r2SCAN run on Y₃Pd₂Au (#11) finished: R at λ = 450 nm = 41 %, R at λ = 550 nm = 50 %, R at λ = 633 nm = 54 %, R at λ = 650 nm = 55 %
r2SCAN+rVV10 run on La₃CTe₂ (#15) finished: R at λ = 450 nm = 30 %, R at λ = 550 nm = 32 %, R at λ = 633 nm = 33 %, R at λ = 650 nm = 33 %
r2SCAN run on B32 LiZn finished: R at λ = 450 nm = 76 %, R at λ = 550 nm = 90 %, R at λ = 633 nm = 92 %, R at λ = 650 nm = 92 %
r2SCAN run on La₂Au₄Al₃Sn (#115) finished: R at λ = 450 nm = 47 %, R at λ = 550 nm = 58 %, R at λ = 633 nm = 55 %, R at λ = 650 nm = 55 %
r2SCAN run on Ca4MgZn5 (P4/mmm) finished: R at λ = 450 nm = 63 %, R at λ = 550 nm = 58 %, R at λ = 633 nm = 62 %, R at λ = 650 nm = 65 %
r2SCAN run on AcPd₂F₈ (#71) finished: R at λ = 450 nm = 29 %, R at λ = 550 nm = 26 %, R at λ = 633 nm = 41 %, R at λ = 650 nm = 39 %
r2SCAN run on La3Ni7Au2 (R-3m) finished: R at λ = 450 nm = 53 %, R at λ = 550 nm = 54 %, R at λ = 633 nm = 58 %, R at λ = 650 nm = 58 %
r2SCAN run on ytterbium dodecaboride (#225) finished: R at λ = 450 nm = 32 %, R at λ = 550 nm = 34 %, R at λ = 633 nm = 36 %, R at λ = 650 nm = 36 %
r2SCAN run on Sr₂IrGa₃ (#194) finished: R at λ = 450 nm = 46 %, R at λ = 550 nm = 49 %, R at λ = 633 nm = 49 %, R at λ = 650 nm = 49 %
r2SCAN run on ScIrSi (Pnma) finished: R at λ = 450 nm = 44 %, R at λ = 550 nm = 45 %, R at λ = 633 nm = 45 %, R at λ = 650 nm = 44 %
r2SCAN run on VMoCoPt (#47) finished: R at λ = 450 nm = 63 %, R at λ = 550 nm = 62 %, R at λ = 633 nm = 62 %, R at λ = 650 nm = 63 %
r2SCAN run on Sr₄ZnSi₃ (#25) finished: R at λ = 450 nm = 39 %, R at λ = 550 nm = 40 %, R at λ = 633 nm = 37 %, R at λ = 650 nm = 37 %
r2SCAN run on Nb2Rh6B (Fm-3m) finished: R at λ = 450 nm = 66 %, R at λ = 550 nm = 63 %, R at λ = 633 nm = 59 %, R at λ = 650 nm = 58 %
r2SCAN+rVV10 run on CaLa₂InN (#123) finished: R at λ = 450 nm = 45 %, R at λ = 550 nm = 48 %, R at λ = 633 nm = 47 %, R at λ = 650 nm = 46 %
r2SCAN run on Fe₄Pt₅Ag (#123) finished: R at λ = 450 nm = 59 %, R at λ = 550 nm = 60 %, R at λ = 633 nm = 58 %, R at λ = 650 nm = 59 %
r2SCAN run on Nb2CoB2 (P4/mbm) finished: R at λ = 450 nm = 52 %, R at λ = 550 nm = 51 %, R at λ = 633 nm = 53 %, R at λ = 650 nm = 54 %